Crystal  Symmetry  System  Functional  Remark  Result
MgYAu₂Cd₂  P3̄m1  -  r2SCAN+D3(BJ)-ATM+SOC  -  density of states within about 0.2 eV of the Fermi energy 0.435 states/eV per atom
Hf2IrCo3  R-3m  -  GGA-PBEsol  doubtful: it relaxed to a cell whose proportions differ from the given one's by over 8%  density of states within about 0.2 eV of the Fermi energy 1.242 states/eV per atom; spin polarization near the Fermi level 1.43 %; isotropic shear modulus μ (Hill approximation) 112.2 GPa; Hill Young's modulus EH 289.9 GPa; C11 387.9 GPa; C12 158.0 GPa
ordered Mg₀.₅Zn₀.₅Cu₂  F4̄3m  -  LDA  -  density of states within about 0.2 eV of the Fermi energy 0.391 states/eV per atom
Ni₄HgSb  C2/m  -  r²SCAN  -  density of states within about 0.2 eV of the Fermi energy 0.677 states/eV per atom
HfZrSe₂Te₂  C2/m  biaxially strained by -1.6% in the (100) plane  rev-vdW-DF2  -  density of states within about 0.2 eV of the Fermi energy 0.175 states/eV per atom
MoAl  P6₃/mmc  -  WC  -  density of states within about 0.2 eV of the Fermi energy 0.664 states/eV per atom; mean Fermi speed 5.822 10⁵ m/s
MnIn  P6/mmm  -2% strain applied along the [112̄0] axis  optB86b-vdW  -  density of states within about 0.2 eV of the Fermi energy 1.173 states/eV per atom; spin polarization near the Fermi level -58.15 %; maximum local spin moment 3.061 μB
CuSbSn  P4/nmm  -  LDA  doubtful  density of states within about 0.2 eV of the Fermi energy 0.298 states/eV per atom
Zr4InAl  P-6m2  -  WC  -  density of states within about 0.2 eV of the Fermi energy 1.009 states/eV per atom
ordered W₀.₃₇₅Mo₀.₆₂₅  C2  -  r2SCAN-L  -  density of states within about 0.2 eV of the Fermi energy 0.544 states/eV per atom
BaCaSr4In2O2  I4/mmm  +1.12% shear strain between [001] and [100]  optB88-vdW  -  density of states within about 0.2 eV of the Fermi energy 0.828 states/eV per atom
ZrPd₃  Pm3̄m  -  optB86b-vdW  -  density of states within about 0.2 eV of the Fermi energy 0.421 states/eV per atom; mean Fermi speed 2.510 10⁵ m/s
Hf2PdN  R-3m  -  r2SCAN+rVV10  -  density of states within about 0.2 eV of the Fermi energy 0.527 states/eV per atom; mean Fermi speed 4.305 10⁵ m/s
ordered Ta₀.₅Nb₀.₅Al₂  F4̄3m  -  SCAN  -  density of states within about 0.2 eV of the Fermi energy 0.635 states/eV per atom
YMn2Cd  R3m  -  GGA-PBEsol  doubtful  density of states within about 0.2 eV of the Fermi energy 0.985 states/eV per atom; mean Fermi speed 2.099 10⁵ m/s; spin polarization near the Fermi level -19.08 %; isotropic shear modulus μ (Hill approximation) 24.64 GPa; Hill Young's modulus EH 63.98 GPa; C11 88.05 GPa
WPtS2Se2  C2/m  -  vdW-DF3-opt2  -  density of states within about 0.2 eV of the Fermi energy 0.466 states/eV per atom